{"compound": "Ni₅InAl₂", "space_group": "I4/mmm, No. 139", "method": "r2SCAN meta-GGA", "density ρ [g/cm^3]": 7.88, "formation energy ΔEcp relative to the most competing phases [meV/atom]": 77, "E_coh per atom [eV atom⁻¹]": 4.47, "N(EF) [per eV per atom]": 0.57}
{"compound": "K₂AgAs", "space_group": "Cmcm, No. 63", "method": "r2SCAN+rVV10", "density ρ [g/cm^3]": 3.74, "formation energy ΔEcp relative to the most competing phases [meV/atom]": -40, "E_coh per atom [eV atom⁻¹]": 2.51}
{"compound": "ThFeIr2", "space_group": "P4/mmm", "system": "(201) surface", "method": "r2SCAN meta-GGA", "surface energy per unit area [J/m^2]": 1.28}
{"compound": "Pd₃S₄(310) surface", "space_group": "Fd3̄m, No. 227", "method": "RPBE", "WF [eV]": 5.08}
{"compound": "CrFeCo₄Al₂", "space_group": "R3̄m, No. 166", "method": "r2SCAN meta-GGA", "magnetization M [μ_B/atom]": 1.01}
{"compound": "KAu₂Cd₄", "space_group": "P4₂/mnm, No. 136", "method": "DFT (PBEsol)", "B0 [GPa]": 57}
{"compound": "BaTaSe₃", "space_group": "P6₃/mmc, No. 194", "method": "r2SCAN+rVV10", "modulus of rigidity (G) [GPa]": 13, "E-modulus [GPa]": 37}
{"compound": "Ba3Sr2Ca4Mg3Si6O24", "space_group": "P3", "method": "HSE06 hybrid DFT", "calculated band gap [eV]": 6.80}